Simulation summary

## β-Cu2P2O7 (C2/m)
PBE results
electronic DOS in a window of about ±0.4 eV centered on the Fermi energy: 0.151 states/eV per atom
spin polarization near EF: -18.51 %
largest atomic spin magnetic moment: 0.634 Bohr magnetons